DFT results

With HSE06 ΔSCF on r2SCAN+rVV10 geometries, we obtain for a surface O atom (bonded to Ta; accepting an H bond from N; 0.4 Å below the adsorbate-free surface's top heavy atom) beside the adsorbed product of the step O-Zr(NMe2)3* + H2O → O-Zr(NMe2)2(OH)* + HNMe2 (earlier: Zr(NMe2)4 binds at O-H and loses NMe2 as HNMe2) on Ta2O5 (amorphous, 4.7 surface OH per nm²) (surface coverage 0.79 nm⁻²) (remark: its lab check passed, but had no case like this; one small patch, and a learned potential made the glass; the surface is metastable, as it has a lower form; one NMe2 had taken a further hydrogen beforehand, which the equation doesn't show; the product may have lower forms) a core-level O 1s binding energy (from the vacuum level of the adsorbate-free surface, calibrated to one measured line) of 534.38 eV and a core-level O 1s binding-energy shift (relative to the substrate's own line) of -0.93 eV.
Calculations on an In atom (bonded to 6 O at 2.07 to 2.40 Å) in amorphous In-Ga-Zn oxide (In:Ga:Zn = 2:3:1) (defect-free, quenched sample 4) with r2SCAN (remark: such values missed their lab check, which had only other elements; a learned potential made the glass) yield a quadrupole coupling C_Q of ¹¹⁵In of 256 MHz and a field-gradient asymmetry η of 0.79.
With PBEsol on HSE06 geometries, we obtain for Co_i-Sn_Si in diamond cubic Si (Fd-3m, cubic) (charge +1, spin 1, about C2v symmetry, nucleus: Si with 4 Si at 2.35 to 2.39 Å and 1 Co at 2.40 Å, 2.4 Å from the atom with the most spin, mean of 2 alike) a net spin on the atom (in its Voronoi cell) of 0.051 electrons.
With RPBE on rescaled r2SCAN geometries, we obtain for a freestanding [110]-oriented nanowire, 0.45 nm in diameter, of AlSc (Pm-3m, cubic) (4 atoms per unit cell, composition Al2Sc2) (remark: functionals differ widely on its moments) a largest atomic magnetic moment of 0.00 μB.
With HSE06 on r2SCAN geometries, we obtain for Si_Mg-doped MgZnO2 (Pmc21) at 12.5% site fraction, 2.6×10²¹ Si/cm³ (non-SOC calculation, ordered alloy host at its undoped r2SCAN lattice constants, periodic neutral impurity array) (remark: this method missed its lab check) a calculated change in the band gap on doping (between the host-like band edges) of -0.539 eV.
With rev-vdW-DF2, we obtain for Al(CH3)F2 on aluminum-terminated D0₂₃-structured ZrAl3(110) a zero-point energy change on adsorption of 0.01 eV, a net Bader charge on the adsorbate of -1.05 e, a work function change on adsorption (one adsorbate per 1.47 nm²) of 0.18 eV and a highest harmonic wavenumber of the adsorbate of 2998 cm-1.
Calculations on the protonolysis reaction SnCl2(g) + CH3CH2OH(g) → Sn(CH3CH2O)Cl(g) + HCl(g) with ωB97X-D3(BJ) yield a reaction entropy at 298 K and 1 bar of -19.1 J/(mol K) and a zero-point contribution to the reaction enthalpy of -10.2 kJ/mol.
Calculations on a surface N atom (bonded to 3 Al, and to Hf of the adsorbate; 0.1 Å above the adsorbate-free surface's top heavy atom) beside intact adsorbed Hf(NMe2)4 on pristine AlN (10-10) facet (surface coverage 0.59 nm⁻²) with PBEsol ΔSCF on r2SCAN+rVV10 geometries (remark: its lab check passed, but had no case like this; partly dissociated, with a bond stretched by over 18%) yield a core-level N 1s binding energy (from the vacuum level of the adsorbate-free surface, calibrated to one measured line) of 401.68 eV and a core-level N 1s binding-energy shift (relative to the substrate's own line) of 0.33 eV.